{"compound": "wurtzite indium(III) antimonide", "system": "(10-10) face, slab thickness = 4.0 Å", "measured": "InSb (F-43m): ionisation energy 4.77 eV (photothreshold)", "method": "r²SCAN", "valence band maximum below the vacuum level [eV]": 5.0}
{"compound": "monoclinic BiSb5Se2Te7", "space_group": "Cm", "system": "isolated sheet, 1L", "method": "DFT-LDA", "remark": "doubtful", "valence band maximum below the vacuum level [eV]": 5.2}
{"compound": "β-InGaO3", "system": "(100) face, slab thickness = 6.5 Å", "method": "GGA-PBE", "valence band maximum below the vacuum level [eV]": 6.7}
{"compound": "rhombohedral GaAlPSb", "space_group": "R3m", "system": "(11-20) face, slab thickness = 8.3 Å", "method": "GGA-PBE", "valence band maximum below the vacuum level [eV]": 5.0}
{"compound": "Mg2SnO4", "space_group": "Pbam", "system": "(100) surface, 5.2 Å film", "method": "PBE+D3", "valence band maximum below the vacuum level [eV]": 6.6}
{"compound": "4H-silicon carbide", "space_group": "P63mc", "system": "(10-10) face, 8.0-Å-thick slab passivated with hydrogen", "method": "HSE06@PBE", "valence band maximum below the vacuum level [eV]": 5.6}
{"compound": "tetragonal MgPbO2", "space_group": "P4mm", "system": "isolated sheet, 2 monolayers", "method": "DFT-LDA", "remark": "doubtful", "valence band maximum below the vacuum level [eV]": 4.2}
{"compound": "c-silicon", "system": "(110) face, 5.8-Å-thick slab passivated with hydrogen", "method": "GGA-PBEsol", "valence band maximum below the vacuum level [eV]": 4.8}
{"compound": "CaMgSi", "space_group": "Pnma", "system": "(010) surface, 6.6 Å film", "method": "GGA-PBEsol", "valence band maximum below the vacuum level [eV]": 3.7}
{"compound": "WMoS3Te", "system": "isolated sheet", "method": "r²SCAN", "remark": "doubtful", "valence band maximum below the vacuum level [eV]": 6.0}
{"compound": "monoclinic SnGeTe2", "space_group": "Cm", "system": "(010) face, slab thickness = 6.5 Å", "method": "rev-vdW-DF2", "valence band maximum below the vacuum level [eV]": 4.5}
{"compound": "monoclinic HfSSe", "space_group": "C2/m", "system": "isolated sheet, 3 monolayers", "method": "PBE+D3(BJ)", "valence band maximum below the vacuum level [eV]": 5.7}